DFT results

Crystal  Case  Method  Remark  Result
amorphous In-Ga-Zn oxide (In:Ga:Zn = 3:1:2)  O atom (neighbours In at 2.11 Å (which has 4 O), In at 2.19 Å (6 O), In at 2.22 Å (6 O), In at 2.35 Å (6 O); 2.61 Å from the defect) at an O vacancy (charge +1; the missing O was bonded to 2 In and 1 Ga; nearest metals Ga at 1.7 Å, In at 2.2 Å, In at 2.4 Å, Ga at 3.2 Å and Zn at 3.4 Å)  r2SCAN  a learned potential made the glass; it may ionize in a larger cell; this form is never the stable one in HSE06  net s spin on the atom (in its PAW sphere) 0.009 electrons; net p spin on the atom (in its PAW sphere) 0.084 electrons
acetic acid adsorbed on hydroxylated rutile SnO2(110), with 4.7 terminal OH and 4.7 bridging OH per nm²  coverage 0.78 per nm², intact  r2SCAN+rVV10  -  deformation energy of the surface 0.54 eV; deformation energy of the adsorbate 0.24 eV; interaction energy of the deformed adsorbate and surface -1.59 eV; nonlocal dispersion term of the adsorption energy -0.19 eV